Calculated properties

MACE-MPA-0 (machine-learned potential) run on FeCoHfSi2 (I-4m2, No. 119), neutral missing iron atom (v(Fe)), 25-atom cell, from the pure elements finished: defect formation energy = 1.22 eV
PBEsol run on SrLaTi2O6 (I-42m), neutral La-on-Sr antisite, 40-atom cell, from the pure elements finished: defect formation energy = -0.19 eV
PBEsol run on TiPd6Bi (P4/mmm, No. 123), neutral missing bismuth atom (v(Bi)), 32-atom cell, from the pure elements finished: defect formation energy = 1.62 eV
optB86b-vdW run on HfSb2 (P4/nmm, No. 129), neutral antimony-on-hafnium antisite (Sb(Hf)), 24-atom cell, Sb-rich (remark: doubtful: it includes the strain energy of another functional's geometry) finished: defect formation energy = 1.09 eV
r2SCAN+D3(BJ) run on ordered W0.5Mo0.5SSe (P-6m2, No. 187), neutral molybdenum-on-tungsten antisite (Mo(W)) (next to 6 S), 36-atom cell, from the pure elements finished: defect formation energy = -0.24 eV
PBEsol run on ZnV2O6 (Amm2), neutral He interstitial, 36-atom cell, from the pure elements finished: defect formation energy = 0.09 eV
MACE-MPA-0 (machine-learned potential) run on FeCoPd2 (I4/mmm, No. 139), neutral missing palladium atom (v(Pd)), 32-atom cell, from the pure elements finished: defect formation energy = 1.88 eV
r2SCAN+SOC run on Ba2As (Pnma, No. 62), neutral missing barium atom (v(Ba)) (9-fold site), 24-atom cell, As-rich (remark: doubtful: it includes the strain energy of another functional's geometry) finished: defect formation energy = -1.05 eV
LAK run on Sr2AlSbO6 (Fm-3m), neutral Sb vacancy, 40-atom cell, from the pure elements (remark: doubtful: it includes the strain energy of another functional's geometry) finished: defect formation energy = 13.26 eV
BLYP run on La2YLuO6 (R3), neutral Lu interstitial, 30-atom cell, from the pure elements (remark: doubtful: it includes the strain energy of another functional's geometry) finished: defect formation energy = 4.12 eV
HSE06 run on Zr3IrGa5 (P31m, No. 157), neutral missing gallium atom (v(Ga)) (12-fold site), 27-atom cell, from the pure elements (remark: doubtful: it includes the strain energy of another functional's geometry) finished: defect formation energy = 2.01 eV
MACE-MPA-0 (machine-learned potential) run on Rb2As3 (Fmmm, No. 69), neutral missing rubidium atom (v(Rb)) (10-fold site), 30-atom cell, As-rich finished: defect formation energy = 0.45 eV
SevenNet-0 (machine-learned potential) run on ordered Ga0.125Al0.875As0.5Sb0.5 (R3m, No. 160), neutral gallium-on-antimony antisite (Ga(Sb)) (site 1 of 4), 48-atom cell, from the pure elements finished: defect formation energy = 1.00 eV
HSE06 run on Hf6N2O (P-31m, No. 162), neutral missing hafnium atom (v(Hf)), 27-atom cell, from the pure elements (remark: doubtful: it includes the strain energy of another functional's geometry) finished: defect formation energy = 3.57 eV
r2SCAN run on Ca4Pd2N (I4/mmm, No. 139), neutral missing nitrogen atom (v(N)), 35-atom cell, from the pure elements finished: defect formation energy = 1.83 eV
PET-OMat-S (machine-learned potential) run on Rb2Li2ZrTe4 (C2, No. 5), neutral missing rubidium atom (v(Rb)), 36-atom cell, from the pure elements finished: defect formation energy = 2.33 eV